graphene (free-standing) with a six-atom, single-ring vacancy, plus one Xe atom, in the van der Waals well by HSE06-D3(BJ) on r2SCAN+rVV10 geometries -> maximum magnitude of an atomic moment opposed to the main moment, PAW-sphere integrated 0.58 μ_B, largest magnitude among the atomic moments, PAW sphere 0.58 μ_B